A (001) slab of AlSc$_{2}$N$_{3}$ in Immm, No. 71 (9.2-Å-thick slab) was studied in revPBE (remark: doubtful: it includes the strain energy of another functional's geometry), where its specific surface energy equals 2.50 J m-2.

Within DFT-PBEsol, a (11$\bar{2}$0) slab of Sn$_{3}$CGe$_{2}$ in P3m1, No. 156 (8.1-Å-thick slab) (remark: doubtful: the gap is so narrow that the bands may be crossed or inverted) is found to have a theoretical bandgap energy of 0.10 eV.